{"formula": "As3 Ga2 In4 Sb3", "sg": "No. 156", "case": "neutral point defect V_Sb (site 2 of 3), relative to the pure elements, supercell of 36 atoms", "xc": "DFT-PBEsol", "remark": "doubtful", "defect formation enthalpy ΔHf [eV]": 1.37}
{"formula": "Al5 Co1 Ni2 Ru2", "sg": "No. 99", "case": "neutral point defect V_Ni (14-fold site), relative to the pure elements, supercell of 40 atoms", "xc": "DFT-PBEsol", "defect formation enthalpy ΔHf [eV]": 1.59}